DFT results

Calculations on CeSSe [Immm, #71] with r2SCAN meta-GGA yield a mean Bader charge on cerium atoms of 1.89 e, a mean Bader charge on selenium atoms of -0.73 e and a mean Bader charge on sulfur atoms of -1.16 e. Calculations on Cr$_3$Ni$_{12}$Zn [P4/mmm, #123] with r2SCAN meta-GGA yield a magnetization of 0.33 T and a P(E$_F$) of 87 %. Calculations on RhSn4 [Ccce] with r2SCAN meta-GGA yield an ε′(633 nm) of 0.83 and an imaginary part of the dielectric constant at a wavelength of 633 nm of 34. Calculations on AgCu2GeSe4 [I-42m] with r2SCAN meta-GGA yield an unscreened Drude plasma energy of 2.56 eV, a smallest eigenvalue of the unscreened plasma frequency tensor of 2.50 eV, a lowest plasmon frequency of 16.17 eV, a total solar absorptance of an opaque surface of 70 %, a T$_{vis}$ of a 10 nm film of 63 % and a hyperbolic bandwidth of 0.00 eV.